Simulation summary

Crystal, Symmetry, Case, lab value, Theory, Result
FeNiP, Pnma, -, -, DFT-PBE, formation energy -0.49 eV/atom
NaFe₁₁O₁₆, Cm, -, -, r²SCAN+U, largest atomic moment 3.93 μB; magnetisation 0.49 T; lead of parallel spins over the best other order -147 meV per magnetic atom
LiBaLaTe₃, Cmcm, -, -, DFT-PBE, formation energy -1.55 eV/atom
SrLu2HfO6, R3, -, -, DFT (r2SCAN), formation energy -3.68 eV/atom
Mn₂Rh₄GaGe, P4/nmm, -, -, DFT (r2SCAN), magnetic moment 1.15 μB/atom
Ta2VRu3, Cmmm, -, -, DFT-PBE, density 12.95 g/cm³; energy above competing phases 16 meV/atom; cohesive energy 7.26 eV/atom; states at Fermi level 1.03 per eV per atom
GdCu₂Ge₂, I4/mmm, -, -, DFT (r2SCAN), volume 16.9 Å³/atom
LaAlS₃, Pnma, -, -, DFT-PBE, density 4.32 g/cm³; energy above competing phases 38 meV/atom; cohesive energy 5.00 eV/atom
Cs3Mo5S10Cl3, P21, -, -, r²SCAN+rVV10, density 3.83 g/cm³; energy above competing phases 63 meV/atom; cohesive energy 4.51 eV/atom
RbLiMnO₂, P4̄m2, -, -, hybrid DFT (HSE06), computed least direct gap 1.63 eV
Sr₂Mn₃O₈, C2/m, -, -, r²SCAN+U, volume 12.5 Å³/atom
FeNiGe, Pnma, -, -, DFT (r2SCAN), volume 12.4 Å³/atom
CsPtTl, P6₃/mmc, -, -, DFT-PBE, formation energy -0.08 eV/atom
CeLuPaO6, Imm2, -, -, r²SCAN+U, magnetic moment 0.00 μB/atom
RbRuP, P4/nmm, -, -, rev-vdW-DF2, density 4.14 g/cm³; energy above competing phases -30 meV/atom; states at Fermi level 0.47 per eV per atom
ZnIn₂SnN₄, Pm, -, -, DFT (r2SCAN), density 6.69 g/cm³; energy above competing phases 38 meV/atom; cohesive energy 3.63 eV/atom
SrCo₂Ge₂, I4/mmm, -, -, DFT-PBE, volume 17.8 Å³/atom
Rb₃LiSb₄O₁₂, R3, -, -, DFT (r2SCAN), volume 16.5 Å³/atom
Rb₃Na₂Lu₅O₁₀, P1̄, -, -, DFT (r2SCAN), magnetic moment 0.00 μB/atom
CoFeVO₅, P1̄, -, -, r²SCAN+U, magnetic moment 0.38 μB/atom
half-Heusler ZrPdSn, -, -, "density = 8.32 g/cm³ (AgAsMg type, powder, X-ray density)", hybrid DFT (HSE06), computed least direct gap 1.46 eV; density 8.25 g/cm³
Cs₂MnPdCl₆, P4/mmm, transition: Néel, -, "PBE force theorem, mean field", mean-field Néel temperature by the force theorem 568 K
KNi4Se3, P4/mmm, -, -, DFT (r2SCAN), density 5.99 g/cm³; energy above competing phases 94 meV/atom; cohesive energy 3.80 eV/atom; states at Fermi level 0.80 per eV per atom
CdAl₂GeN₄, Cmc2₁, -, -, DFT (r2SCAN), volume 11.7 Å³/atom